Within RPBE, N on S's site next to Ta on W's site in 2H-WS2 (P63/mmc) (2H polytype, at the measured lattice, charge -1, Cs symmetry) is found to have an interatomic distance d_N–W from the defect N, averaged over 2 adjacent W atoms of 2.019 Å.